## AlNbO₆Sr₂ in P4/mmm
DFT (PBE) results
computed band gap: 0.49 eV

## B₆Ba in Pm3̄m, (110) biaxial strain, ε = -2.4%
PET-OMAD-S+D3(BJ) (machine-learned potential) results
energy relative to the unstrained cell: 14.73 meV/atom
mean in-plane stress, positive in tension: -9.556 GPa